First-principles data

| formula | space group | case | theory | isomer shift against EuF3 (Eu) [mm/s] | quadrupole coupling (Eu) [mm/s] | field gradient Vzz (Eu) [×10²¹ V/m²] | field gradient's asymmetry (Eu) |
|---|---|---|---|---|---|---|---|
| EuCl2·2H2O | C2/c | 151Eu Mössbauer spectrum | r2SCAN+rVV10 | -14.6 | 11.42 | 9.09 | 0.26 |
| Eu₂Au₃Al₄Si₂ (europium gold aluminum silicide) | Cmmm | 151Eu Mössbauer spectrum | r2SCAN meta-GGA | -8.6 | 6.55 | 5.21 | 0.01 |